Simulation summary

crystal, space group, case, theory, remark, ⁶⁹Ga nuclear quadrupole coupling eQV_zz/h [MHz], Voronoi atomic spin population ρ [electrons]
wurtzite GaN, P6_3mc, "complex of substitutional Mn on the Ga site and a F interstitial, charge +1, spin 1, about Cs symmetry, nucleus: Ga with 4 N at 1.93 to 2.02 Å, 3.23 Å from the atom with the most spin", r2SCAN on HSE06 geometries, may be spin-contaminated, 20.2, 0.009